Q: What does r2SCAN give for RuFeHfSi (F-43m)?
A: The static dielectric constant is 49.0.

Task: estimate the r2SCAN+SOC result for electrons in the conduction band of BiAgCa (P63mc) (remark: The undoped crystal's own electrons and holes change the coefficient by 10 μV/K or more up to 10²⁰ per cm³ at 300 K, up to 10²⁰ at 600 K and up to 10²¹ at 900 K, and the second set's often at heavier doping and lower temperature too. Those values hang on the overlap, and on giving electrons and holes the same relaxation time. r2SCAN can close a real gap. HSE06 gives these bands no gap).
Answer: Seebeck coefficient at 600 K (doping 1e+18 per cm³) -62 μV/K, Seebeck coefficient at 600 K (doping 1e+19 per cm³) -66 μV/K, Seebeck coefficient at 600 K (doping 1e+20 per cm³) -94 μV/K and Seebeck coefficient at 600 K (doping 1e+21 per cm³) -94 μV/K